Simulation summary

| Compound | Symmetry | lab value | Theory | Calculated energy gap [eV] |
|---|---|---|---|---|
| Ga2O3 | R-3 | Ga2O3 (C2/m): band gap = 4.9 eV (direct) | r2SCAN | 3.53 |